Computed values

Crystal & System & Functional & Remark & Shortest bond from adsorbate O to surface Y [Å] & Largest change in C-O bond length on adsorption [Å] & Largest change in C-H bond length on adsorption [Å] & Largest change in O-H bond length on adsorption [Å] \\
\hline
MeOH adsorbed on fluorinated bixbyite Y2O3(111), with 9.3 F per nm² & molecular adsorption, coverage 0.52 nm⁻² & r2SCAN+rVV10 & one of several forms of this termination & 2.38 & 0.011 & -0.007 & 0.004 \\